DFT results

β-Co, (111) facet, 6.0 Å thin film / MVS / calculated band-gap energy: 0.0 eV; vs experiment: bulk Co (A1, Fm-3m): band gap = 0 eV (metallic, no gap)